crystal & symmetry & case & method & mean distance to the nearest neighbour [Å] & mean distance from the Rb site to its 12 nearest neighbours [Å] \\
\hline
trigonal Rb3Sb2Cl9 & P321 & fixed Cs3Sb2Cl9 cell & PBEsol & 2.756 & 3.782 \\